First-principles data

Co6 Ga3 Nb2 Ta1 in Immm
functional: DFT (PBEsol)
mixing energy relative to TaCo2Ga and NbCo2Ga in the Fm-3m structure: -0.391 meV atom⁻¹
isotropic Poisson ratio (VRH): 0.316
speed of sound (longitudinal, polycrystalline): 5.814 km/s
transverse sound velocity vt of the polycrystalline aggregate: 3.015 km/s
elastic-constant Debye temperature TD: 430.4 K